Simulation summary

r²SCAN+rVV10 gives (GeO₂)₀.₇₇(SiO₂)₀.₁₆(Bi₂O₃)₀.₀₇ glass (remark: a learned potential made the glass; the cells have voids) a specific mass of 4.04 g/cm^3.